First-principles data

According to r2SCAN, the (120) surface of YAlN2 (Pna21) has a surface energy σ of 1.63 J m⁻².
At the r2SCAN level, the (110) surface plane of C15 ScAl<sub>2</sub> (Fd-3m, no. 227) shows a surface energy σ of 1.51 J m⁻².
At the r2SCAN level, the (21-31) surface plane of MnPdGe (P-62m, no. 189) shows a surface energy σ of 1.18 J m⁻².
At the r2SCAN level, the (110) surface plane of V<sub>5</sub>Sb<sub>4</sub> (I4/m, no. 87) shows a surface energy σ of 0.55 J m⁻².